PBEsol on HSE06 geometries run on m-hafnium(IV) oxide, Sr incorporated on the Hf sublattice paired with W incorporated on the Hf sublattice, charge +1, spin 1/2, about C1 symmetry, nucleus: Hf with 7 O at 2.01 to 2.49 Å, 2.03 Å from the atom with the most spin (remark: this charge is never the stable one) finished: site spin magnetisation (Voronoi-cell integration) = -0.010 electrons
HSE06 ΔSCF on r2SCAN+rVV10 geometries run on hydroxylated α-Al2O3(0001), with 15.3 bridging OH per nm², Pt atom (in a molecule with no bond to the surface; bonded to 8 C) of intact adsorbed Pt(MeCp)Me3, coverage 0.73 per nm² (remark: not checked against measurements; less sure for a transition metal in a compound) finished: core-level Pt 4f7/2 binding-energy shift (relative to Pt bonded to 8 C in gaseous Pt(MeCp)Me3) = -0.73 eV
LAK on r2SCAN geometries run on amorphous In-Zn-O with In:Zn = 1:3, Zn atom (neighbours O at 1.93, 1.99 and 1.99 Å; H at 1.66 Å; nearest metal Zn at 2.82 Å; 1.66 Å from the defect) at an O vacancy holding one H (charge -1; as H on metal; the missing O was bonded to 1 In and 3 Zn; nearest metals In at 1.5 Å, Zn at 1.8 Å, Zn at 1.9 Å, Zn at 2.2 Å and In at 3.3 Å) (remark: such values missed their lab check; a learned potential made the glass; it may ionize in a larger cell; metals trap two of the electrons, and in HSE06 such forms are almost never as stable as charge +1; the sign means little, as η is near 1) finished: QCC C_Q for Zn-67 = -19.3 MHz, ηQ = 0.93
DD-r2SCAN run on AlN (aluminium nitride), Be incorporated on the Al sublattice paired with C incorporated on the N sublattice, global-minimum configuration found for each charge state (remark: not checked against measurements) finished: min eig(Pij), elastic dipole tensor, q = -1, EF − E_VBM = 0 (positive for expansion) = -5.8 eV, intermediate principal value of the elastic dipole tensor (positive = expansive) for charge state -1, Fermi level at the VBM = 5.3 eV, highest principal component of the elastic dipole tensor, P_max (charge state -1, Fermi level at the valence band maximum, positive for expansion of the host) = 5.3 eV
r2SCAN+rVV10 run on (101) face of α-cristobalite (SiO2) bearing 4.9 single silanols (≡Si–OH) per square nanometre, reaction O-AlMeCl* + OH → O-AlCl(CH2)* + H2O (hydrogen abstraction by a radical; following O-H* + AlMe2Cl → O-AlMeCl* + CH4; the grafted Al is bonded to one O and one OH of the surface), slab area 1.63 nm² per cell (remark: not checked against measurements; no saddle was found) finished: ΔE‡ from the start of the reaction path = 0.00 eV, overall Ea (max. rise from any state to a later state, incl. desorption) = 0.44 eV
r2SCAN+rVV10 run on H adsorbed on clean Nb(110), coverage 13.0 nm⁻², 0.92 nm^2 surface supercell (remark: from a provisional projection) finished: mean H-Nb ICOHP for added H bonded to 3 Nb = -1.66 eV, ⟨ICOBI⟩(H–Nb), added H, CN_Nb = 3 = 0.25
r2SCAN molecular dynamics run on Si0.5Ge0.5(100)-(2×1), with one H on each dimer atom, then modified (H replaced by Cl: 6.5 per nm²), recoil ejection of GeCl from the surface, kick along the outward normal to the group GeCl as a whole, which has 3 Ge-Si bonds to the surface and whose Ge lies 2.09 Å below the highest atom, 1.22 nm² cell at 0 K, one trajectory after a recoil of 7.902 eV finished: outward z-displacement of GeCl at time 163.43 fs = 3.50 Å, outward z-displacement of GeCl at time 211.13 fs = 4.01 Å
LAK on r2SCAN geometries run on amorphous In-Ga-Zn-O (In:Ga:Zn = 2:3:1), Ga atom (bonded to 4 O; 3.95 Å from the defect) at an O vacancy (charge +2; the missing O was bonded to 2 Ga and 1 Zn; nearest metals Ga at 2.0 Å, Zn at 2.1 Å, Zn at 2.7 Å, Ga at 3.2 Å and Ga at 3.2 Å) (remark: such values missed their lab check; a learned potential made the glass; includes a lasting rearrangement of the glass) finished: nuclear quadrupole coupling constant C_Q of ⁷¹Ga = -17.0 MHz
DFT (r2SCAN) run on V2AlC (vanadium aluminium carbide) (P6_3/mmc), one extra W atom, occupying an Al site after displacing its Al atom finished: local magnetic moment on W = 0 Bohr magnetons, defect relaxation volume = 17.6 Å3, d_min(W-Al) = 2.57 Å, d_min(W-V) = 2.72 Å
DFT (r2SCAN) run on rutile titanium(IV) oxide, Ni incorporated on the Ti sublattice finished: QTAIM charge of the Ni atom with the defect in the +2 charge state = 1.58 e
DD-PBE0 on HSE06 geometries run on GaN (gallium mononitride), Li incorporated on the Ga sublattice paired with Mn incorporated on the Ga sublattice, charge 0, spin 1, about Cs symmetry, nucleus: Mn with 4 N at 1.71 to 1.84 Å, part of the defect and with the most spin finished: site spin magnetisation (Voronoi-cell integration) = 2.050 electrons
HSE06 on r2SCAN geometries run on bulk ZnTe (F-43m) in which Cu substitutes for 6.25% of the Zn (N_Cu = 1.1×10²¹ cm⁻³), neutral dopant repeated periodically, cell clamped at the dopant-free r2SCAN+rVV10 lattice, SO coupling ignored (remark: not checked against measurements) finished: energy of the L valley above the CBM (undoped) = 0.398 eV, shift of the L-point conduction band valley relative to EC after doping = 0.000 eV
B3LYP-D4/C-PCM run on the second transition state in the aqueous cleavage of the Ge-S bond of Ge(OH)3-SGeH3 (a cluster model of sulfur-passivated germanium) by HF, 3 further explicit waters, etchant at 1 mol/L, associative path; at this point: H transfer finished: Ge-S bond distance (bond to the leaving group) = 2.444 Å, magnitude of the imaginary frequency ν‡ = 243 cm-1
HSE06-D3(BJ)//r2SCAN+rVV10 with a ωB97M-V cluster correction run on mono-Cl-terminated Si(100)-(2×1) (one Cl bonded to each dimer atom), etch step (*Si)2(*SiCl)GeCl + Cl(g) → (*Si)(*SiCl)GeCl2 + *Si• (Cl• breaking the Ge-Si back bond, from the Ge side; Ge in place of the reacting Si atom), 1.18 nm^2 surface supercell (remark: not checked against measurements; without the halogen atom's spin-orbit coupling) finished: pre-reaction adsorption energy, negative for a bound state = -0.13 eV, energy change from the separated reactants to the product = -0.99 eV
DFT (LDA) run on polar Pca2₁ Hf0.5Zr0.5O2 containing Ba on 6.25% of cation sites together with compensating O-site vacancies on 3.12% of O sites, (001) epitaxial film, biaxial strain of -2%, alloy modelled by one Hf15Zr15Ba2O62 SQS, spatially uniform switching by oxygen transit through the metal planes, via Pbcm (remark: the same calculation in r2SCAN+rVV10 missed its lab check; real films switch at far lower fields) finished: theoretical intrinsic coercivity from the steepest slope of the polarization-reversal path, forward = 17.2 MV/cm, backward intrinsic coercive field (maximum-slope estimate from the switching path) = 19.1 MV/cm
hybrid DFT (HSE06) run on beta-trisilicon tetranitride, Pd incorporated on the Si sublattice, charge +1, spin 1/2, about Cs symmetry, nucleus: Si with 4 N at 1.71 to 1.75 Å, 3.13 Å from the atom with the most spin (remark: the isotropic part lacks core polarization) finished: Fermi-contact hyperfine coupling a for silicon-29 = -5.28 MHz, silicon-29 dipolar hyperfine coupling constant (A∥ − A_iso)/2 = -1.41 MHz
rev-vdW-DF2//r2SCAN+rVV10 run on initially bare Mo(211), after adsorbing 12.4 S per nm², removal of one surface atom as Mo(g), 0.97 nm² cell (remark: not checked against measurements; a rebuilt layer, which a real surface needn't reach; an upper bound; r2SCAN+rVV10's magnetism here may be an artefact) finished: energy cost of removal at the easiest site found, with any ligands abstracted from the surface = 6.98 eV
HSE06 on r2SCAN geometries run on GaSb (F-43m), S on Sb's site at the Sb core of the 30° Shockley partial, Burgers vector 1/6⟨112⟩, line along ⟨110⟩, glide plane (111), core structure: glide set, with its core atoms paired along the line, one defect per 17.3 Å of line (remark: not checked against measurements; includes the potential of a charged line, which depends on the cell; an electronic state is unsure) finished: (+1/-1) transition level above the bulk valence band maximum for the defect at the dislocation core = 0.14 eV
HSE06 on r2SCAN geometries run on amorphous In-Ga-Zn oxide (In:Ga:Zn = 4:1:1), In atom (bonded to 4 O and 1 H; to 5 O without the defect; 1.87 Å from the defect) at an O vacancy holding one H (charge -1; as H on metal; the missing O was bonded to 2 In, 1 Ga and 1 Zn; nearest metals In at 1.7 Å, Ga at 1.8 Å, Zn at 2.3 Å, In at 2.5 Å and Zn at 3.8 Å) (remark: such values missed their lab check, which had only other elements; a learned potential made the glass; metals trap two of the electrons, and in HSE06 such forms are almost never as stable as charge +1) finished: C_Q(¹¹⁵In) = 313 MHz
HSE06 + one-dimensional multiphonon theory run on wurtzite ZnO (P63mc), In on Zn's site next to a vacancy of O, net spin 1 μB at charge +2 and 0 μB at charge +1 (remark: one charge is never the lowest (negative U); the pair isn't bound at some charges; other routes probably dominate; such values missed their lab check badly, and real capture can be far faster) finished: direct nonradiative multiphonon electron capture cross section at T = 300 K, initial charge state +2 = 2.7e-16 cm², direct nonradiative multiphonon electron capture cross section at T = 150 K, initial charge state +2 = 3e-17 cm², direct nonradiative multiphonon electron capture cross section at T = 450 K, initial charge state +2 = 1.4e-15 cm², nonradiative electron capture coefficient at 300 K, direct multiphonon emission, for a center initially in charge state +2 = 6.3e-09 cm³/s, apparent activation energy for thermally activated electron capture, from σn(T) near 300 K, capture at charge +2 = 0.10 eV
PBEsol on r2SCAN geometries run on MoP (molybdenum monophosphide) (P-6m2), interstitial Mn diffusion finished: magnetic moment of Mn in the lowest-energy state = 0.54 Bohr magnetons
r2SCAN+rVV10 run on tetragonal (P42/nmc) Hf0.5Zr0.5O2 with La on 6.25% of the cation sites and W on 3.12% of the cation sites, stress-free, one quasi-random Zr15Hf14La2WO64 cell finished: mean qB(La) = 2.16 e, mean qB(Hf) = 2.73 e, mean qB(Zr) = 2.70 e, mean qB(W) = 3.09 e, mean qB(O) = -1.35 e
r2SCAN-D4/SMD//B3LYP-D4 run on Ge–O bond cleavage in GeF3-OSiH3 (a cluster model of SiGe oxide) by HF and H3O⁺ in aqueous solution, 1 M pre-complexed etchant, +3 explicit H2O, associative route (remark: this method missed its lab check; the change with temperature is unreliable; the vibrations don't confirm a saddle) finished: log10(k_Eyring/s⁻¹) per bond at 80 °C with 1 mol/L pre-associated etchant = 6.9
r2SCAN-D4//ωB97X-D3(BJ) run on vapor-phase abstraction reaction of RhH(PF3)4 with chlorine atoms producing Rh(PF3)4 and HCl (remark: the same calculation in ωB97M-V missed its lab check on activation energies) finished: enthalpy barrier at 298 K with respect to the free reactants on the doublet potential energy surface = -83.8 kJ mol⁻¹
DD-r2SCAN run on cubic yttrium sesquioxide (Ia-3), vacant Y site, 6-fold O-coordinated Y site, mean distance 2.28 Å, total magnetic moment 3 μB for q = +2 and 2 μB for q = +1 (remark: the spin is unsure; such values missed their lab check) finished: 0 K emission peak width (FWHM) for capture of a CBM electron by the +2 charge state = 0.57 eV
HSE06 on r2SCAN geometries run on amorphous In-Ga-Zn-O (In:Ga:Zn = 2:1:2), Zn atom (neighbours O at 1.85, 1.92 and 1.96 Å; nearest metal Zn at 2.73 Å; 2.33 Å from the defect) at an O vacancy holding one H (charge 0; as H on metal; the missing O was bonded to 1 In and 3 Zn; nearest metals Zn at 1.8 Å, Zn at 2.3 Å, Zn at 2.3 Å, In at 3.1 Å and Zn at 3.6 Å) (remark: a learned potential made the glass; this form is never the stable one in HSE06) finished: integrated s spin density within the atom's PAW sphere = 0.009 electrons, on-site p spin magnetisation within the PAW radius = 0.018 electrons, net spin of d character in the atom's projector augmented-wave sphere = 0.012 electrons
transition-state theory on RPBE with PBEsol's prefactor run on Fe/Ti(0001) (single adatom, B step, triangular microfacet) (remark: the same calculation in r2SCAN+rVV10 missed its lab check on barriers; the adatom is metastable, as it's lower once it enters or rearranges the surface; functionals disagree on its spin) finished: jump rate per path over the step edge to the lower terrace at 25 °C = 3e-10 s⁻¹, jump rate per path over the step edge to the lower terrace at 100 °C = 7.6e-06 s⁻¹, jump rate per path over the step edge to the lower terrace at 250 °C = 0.81 s⁻¹, jump rate per path over the step edge to the lower terrace at 400 °C = 490 s⁻¹
LDA on r2SCAN+rVV10 geometries run on substrate-free HfO2 film with a thickness of 6 cation layers, cut parallel to the (100) plane of the polar Pca21 crystal, barium substituted for hafnium in the second cation layer, 1 Ba and 1 oxygen vacancy per 51 Å² (1×2) cell, bare surfaces, polar axis along c (remark: the same calculation in r2SCAN+rVV10 missed its lab check; includes a lasting rearrangement of the host) finished: ΔE(Ba, middle → segregated site), negative if favorable = -0.931 eV per Ba
LAK on r2SCAN geometries run on amorphous In-Ga-Zn oxide (In:Ga:Zn = 1:3:6), O atom (bonded to 1 In, 1 Ga and 2 Zn; 2.68 Å from the defect) at an O vacancy with one H 2.3 Å away (charge -1; as H on metal; the missing O was bonded to 1 Ga and 3 Zn; the metals nearest to the vacant site are Ga at 1.5 Å, Zn at 1.7 Å, Zn at 1.7 Å, Zn at 2.6 Å and In at 3.4 Å) (remark: such values missed their lab check; a learned potential made the glass; metals trap two of the electrons, and in HSE06 such forms are almost never as stable as charge +1; the sign means little, as η is near 1) finished: ¹⁷O C_Q = -2.75 MHz
r2SCAN on r2SCAN+rVV10 geometries run on substrate-free HfO2 film with a thickness of 6 cation layers, cut parallel to the (111) plane of the polar Pca21 crystal, polar axis along c, 1×2 cell of 90 Å² with 2 Y on Hf sites in the middle layers, 1 O vacancy, and 2 each of OH⁻ added on the positive face and H⁺ on the negative face (remark: not checked against measurements) finished: solution energy E_sol with respect to C-type Y2O3 and monoclinic HfO2 = 0.616 eV per Y
PBEsol ΔSCF on r2SCAN+rVV10 geometries run on bare Co(0001), surface Co atom (bonded to H and 9 Co; level with the adsorbate-free surface's top heavy atom; one of 3 alike) beside the adsorbed product of the step SiHMe3 → SiMe3* + H*, coverage 1.19 per nm² (remark: its lab check passed, but had no case like this; its calibration, in a metal, may not carry over; the product may have lower forms; about the mean of a spin-split line) finished: EB(Co 2p3/2) (EF = 0, calibrated to one experimental line) = 778.22 eV
LAK on r2SCAN geometries run on amorphous In-Ga-Zn-O (In:Ga:Zn = 3:1:1), O atom (bonded to 3 In; to 4 In without the defect; 1.58 Å from the defect) at interstitial H (charge -1; as a hydroxyl; nearest metals In at 2.3 Å, Zn at 2.3 Å, Zn at 2.6 Å, In at 2.7 Å and In at 2.8 Å) (remark: such values missed their lab check; a learned potential made the glass; it may ionize in a larger cell; metals trap two of the electrons, and in HSE06 such forms are almost never as stable as charge +1) finished: ¹⁷O C_Q = 2.77 MHz